DFT (LDA) predicts that PbHg$_3$ZnTe$_5$ (R3m) (remark: doubtful: the gap is so narrow that the bands may be inverted) has a direction-averaged hole mass m$_h$ (harmonic mean) of 0.124 m₀.

DFT (r2SCAN) gives La2TeS (R-3m) a calculated density of 6.111 g/cm³, an average distance from each atom to its closest neighbor of 3.021 Å, a cell length a of 4.336 Å, a c of 21.91 Å and an average of the 3 shortest interatomic distances from the La site of 2.935 Å.

DFT (r2SCAN) predicts that Ba$_2$ZrPtO$_6$ (Fm$\bar{3}$m) has an atomic volume of 13.9 Å^3/atom.

hybrid DFT (HSE06) predicts that SrTiSb (I4/mmm) has a C44 of 32.43 GPa, a Poisson's ratio from the Hill-averaged bulk and shear moduli of 0.225, a polycrystalline longitudinal sound velocity of 3.953 km/s, a speed of sound (shear waves, polycrystal) of 2.354 km/s and a Debye temperature (elastic) of 256.7 K.

hybrid DFT (HSE06) predicts that Cd$_2$ZnSeTeS (Cc) has an average distance between Te and its 4 nearest neighbours of 2.785 Å and an average distance between S and its 4 nearest neighbours of 2.510 Å.

DFT (r2SCAN) gives Mg$_2$Zn$_5$Se$_7$ (R3m) a calculated density of 4.643 g/cm³, an average distance from each atom to its closest neighbor of 2.473 Å, a cell length a of 4.053 Å, a c of 70.02 Å and an average of the 4 shortest interatomic distances from the Se site of 2.489 Å.

DFT (r2SCAN) gives PbZn$_3$TeSe$_3$ (Pm) a heat of formation of -0.62 eV per atom.

Stillinger-Weber (force field) predicts that HgCd$_3$S$_2$Te$_2$ (P3m1) has a wavenumber of the lowest-lying optical phonon at the Brillouin zone centre (negative if imaginary) of 36.48 1/cm.

rev-vdW-DF2 predicts that PtPd2Cd (P4/mmm) has a Debye temperature (elastic) of 239.2 K.

MACE-MPA-0 (machine-learned potential) predicts that Li$_{12}$BiSb$_3$ (Pm$\bar{3}$m) has a Voigt–Reuss–Hill shear modulus of 27.20 GPa, a VRH Young's modulus of 63.58 GPa, a highest zone-center phonon frequency of the computed cell of 368.2 1/cm, an E$_{mix}$ (ref. Li$_3$Sb and Li$_3$Bi, both Fm$\bar{3}$m) of 2.001 meV/atom and a Poisson's ratio from the Hill-averaged bulk and shear moduli of 0.169.

DFT (r2SCAN) gives Cs$_3$RbPd$_2$Te$_4$ (C2) (at 1 GPa) (remark: without LO-TO splitting) a highest Γ-point phonon frequency of 196 1/cm.

DFT (PBEsol) gives Hf3InN4 (Pm-3m) a theoretical band gap of 0.00 eV.